First-principles data

When an O vacancy near the interface of amorphous Al2O3 on amorphous InGaZn4O7 (0.4 Å into the amorphous Al2O3 from interface 2) is calculated with r2SCAN meta-GGA (remark: one site in one model; one charge is only metastable; a nearby site is lower; a lower state of another sort isn't counted; includes a wider rearrangement of the stack; an unsure charge correction; a lower structure may be missing; the same calculation in HSE06 missed its lab check), the ε(+2/+1) − E$_{VBM}$, a-InGaZn$_{4}$O$_{7}$ is 2.62 eV and the ε(+2/0) − E$_{VBM}$, a-InGaZn$_{4}$O$_{7}$ is 2.00 eV.

When an O vacancy with added 2 H near the interface of amorphous HfO2 on amorphous InGaZn4O7 (1.0 Å into the amorphous HfO2 from interface 1) is calculated with HSE06 hybrid DFT (remark: one site in one model; one charge is only metastable; the passivant doesn't stay bonded at the defect; the defect moves or rebonds away from this site; a nearby site is lower; a lower state of another sort isn't counted; its depth differs with its charge; this method missed its lab check), the ε(+4/+2) − E$_{VBM}$, a-InGaZn$_{4}$O$_{7}$ is 3.53 eV.